{"formula": "CaTiIr2Ge", "sg": "I-4m2", "case": "(100) surface, 6.0 Å film", "xc": "r2SCAN+D3(BJ)+SOC", "work function [eV]": 3.75}
{"formula": "Sn3GaSc2", "case": "(001) thin film, about 8 Å thick (on the ordered crystal's own axes), with Al for the outermost Sn", "xc": "r²SCAN", "remark": "doubtful", "density of states within about 0.2 eV of the Fermi level [states/eV per atom]": 0.964}
{"formula": "Ga5CuTe8", "sg": "#5", "case": "neutral Te monovacancy (site 3 of 4), 42-atom cell, from the pure elements", "xc": "HSE", "remark": "doubtful: it includes the strain energy of another functional's geometry", "formation energy [eV]": 1.95}
{"formula": "Rh3Cu", "sg": "I4/mmm", "case": "(100) surface, 5.6 Å film", "xc": "HSE03", "remark": "doubtful: it includes the strain energy of another functional's geometry", "surface energy [J/m2]": 2.18}